Calculated properties

β-Si3N4(0001) with 6.0 F and 6.0 NH per nm², C atom (in C4H12HfO4; bonded to 3 H and O; C-O 1.45 Å) of reacted Hf(OMe)4 (turned into C4H12FHfO4 (with F from the slab, on Si)), surface coverage 0.67 nm⁻² | r2SCAN+rVV10 (remark: other products may be lower) | smallest bond length d(C–H) 1.08 Å | distance from C to its farthest bonded H neighbor 1.10 Å | z − z(top heavy atom of the adsorbate-free surface) 0.8 Å
Ti₅Si₃ (P6₃/mcm, #193), titanium-site tin (Sn_Ti), lowest of the nonequivalent sites, elemental-reference or zero-vacancy-energy bounds for the rich limits, equilibrium with other compounds disregarded | r2SCAN meta-GGA (remark: not checked against measurements) | solution energy of Sn under Ti-rich conditions, relative to bulk Sn 2.18 eV | solution energy of Sn under Si-rich conditions, relative to bulk Sn 0.88 eV
bare Mo(110), (cyclopentadienyl)tris(dimethylamido)hafnium adsorbed, 1.12 nm² cell | transition-state theory on rev-vdW-DF2//r2SCAN+rVV10 (remark: this method missed its lab check on desorption) | Ea(molecular desorption, 250 °C) in the Arrhenius rate law 2.89 eV | log10[k_des,mol (s⁻¹)] at 150 °C -11.1 | log10[k_des,mol (s⁻¹)] at 250 °C -4.5 | log10[k_des,mol (s⁻¹)] at 350 °C 0.0 | log10[k_des,mol (s⁻¹)] at 450 °C 3.2
amorphous Ga-Zn oxide (Ga:Zn = 2:1), Ga atom (with a share of the trapped electrons; neighbours O at 1.85, 1.87 and 1.98 Å; nearest metal Ga at 2.60 Å; 1.66 Å from the defect) at an O vacancy (charge 0; the missing O was bonded to 2 Ga and 1 Zn; nearest metals Ga at 1.5 Å, Ga at 1.7 Å, Zn at 2.2 Å, Ga at 3.2 Å and Ga at 3.3 Å) | HSE06 ΔSCF on r2SCAN geometries (remark: not checked against measurements; a learned potential made the glass) | Ga 2p binding energy relative to the average for gallium in the defect-free film -0.39 eV
Be-substituted wurtzite ZnO (8.33% cation-site substitution), (0001) film, +2% biaxial strain, one Zn₄₄Be₄O₄₈ SQS, single-domain | DFT-LDA (remark: the same calculation in r2SCAN+rVV10 missed its lab check) | substrate-clamped piezoelectric constant d33,f in the out-of-plane direction 7.47 pm/V
atomic F adsorbate on the Cu(111) slab, F at its most stable site, 2.0 atoms/nm² | rev-vdW-DF2 | height of F relative to the top atomic plane of the clean surface 1.46 Å | closest fluorine–copper contact distance 2.09 Å | Bader net atomic charge Q(F) -0.69 e
gaseous Ti(iPr)Cl3, name: trichloro(isopropyl)titanium | r2SCAN-D4//ωB97X-D3(BJ) (remark: not checked against measurements) | vertical ionization potential 9.21 eV | adiabatic ionization potential 8.49 eV | EA_v 1.33 eV | adiabatic electron affinity Eea 1.85 eV | vertical detachment energy (VDE) of the anion 2.16 eV
aqueous cleavage of the Ge-O bond of Ge(OH)3-OSiH3 (a cluster model of SiGe's oxide) by HF2⁻ with NH4⁺, 1 M pre-complexed etchant, +3 explicit H2O, associative route | LC-ωPBE-D3(BJ)/SMD//B3LYP-D4 (remark: this method missed its lab check) | Gibbs free energy of association of the separated reactants into the reactant complex at 25 °C 19.6 kJ/mol | Gibbs free energy change at 25 °C from the separated reactants to transition state 1 (Ge-F bond-forming step) 32.8 kJ/mol | ΔG for forming the first intermediate, an adduct, from the separate reactants at 25 °C 14.7 kJ/mol | relative Gibbs energy of the adduct INT2 (25 °C, separated reactants as zero) 22.6 kJ/mol | ΔG(separated reactants → product complex) at 25 °C 2.2 kJ/mol
H/Si(100)-(2×1) (1 ML, one H per dimer atom), C atom (in C10H10Ni; bonded to H and 2 C, and to Si of the surface; one of 2 alike) of reacted NiCp2 (inserted into a surface Si-Si bond), surface coverage 0.85 nm⁻² | PBEsol ΔSCF on r2SCAN+rVV10 geometries (remark: not checked against measurements; other products may be lower) | shift in C 1s core ionisation energy relative to carbon attached to 4 H in CH₄ gas -1.79 eV
monoclinic Ga₂O₃, germanium–vacancy complex (Ge_Ga–V_Ga), charge 0, spin 1, on the Ga site with 4 O at a mean 1.84 Å and the Ga site with 4 O at a mean 1.84 Å, about C2h symmetry, nucleus: Ga with 4 O at 1.83 to 1.88 Å, 3.25 Å from the atom with the most spin, mean of 4 alike | HSE06 hybrid DFT | CQ(⁶⁹Ga) 14.8 MHz | electric field gradient asymmetry parameter 0.50 | ∫(ρ↑ − ρ↓) dV over the atom's Voronoi cell -0.001 electrons
CH₃C(CH)CC(CH)CH₃/Ru(101̄1) | RPBE//rev-vdW-DF2 (remark: the same calculation in rev-vdW-DF2 missed its lab check) | formation energy relative to CH₄(g) and H₂(g) 6.94 eV
TiBr3 adsorbed on N/Ti-terminated TiN(100) | detailed balance with unit sticking on RPBE//rev-vdW-DF2 (remark: the same calculation in rev-vdW-DF2 missed its lab check on binding energies) | log₁₀ of the desorption rate coefficient in s⁻¹ at 200 °C -0.4 | log₁₀ of the desorption rate coefficient in s⁻¹ at 300 °C 2.7 | log₁₀ of the desorption rate coefficient in s⁻¹ at 400 °C 4.9